Calculated properties

| formula | space group | method | result |
|---|---|---|---|
| hexagonal Al2SiB2 | #185 | HSE06 | theoretical least direct gap 1.05 eV |
| monoclinic Ga4Ge3O12 | #10 | HSE06 | theoretical least direct gap 3.95 eV; theoretical band gap with spin-orbit coupling 3.95 eV; density 5.86 g/cm³; energy above competing phases 12 meV/atom |
| tetragonal Y2Zn4HfO4S5 | #115 | r2SCAN | theoretical least direct gap 3.10 eV |
| rhombohedral ScAlF6 | #148 | HSE06 | theoretical least direct gap 9.41 eV |
| cubic Th3Ni3Sb4 | #220 | HSE06 | theoretical least direct gap 1.21 eV |
| monoclinic LiAgMgZn3Al2O8 | #3 | HSE06 | theoretical least direct gap 3.02 eV; theoretical band gap with spin-orbit coupling 2.63 eV |
| orthorhombic CuZnTaTe4 | #23 | HSE06 | theoretical least direct gap 2.11 eV; theoretical band gap with spin-orbit coupling 1.65 eV |
| orthorhombic GaSnTaO6 | #60 | HSE06 | theoretical least direct gap 5.07 eV; density 7.80 g/cm³; energy above competing phases 28 meV/atom |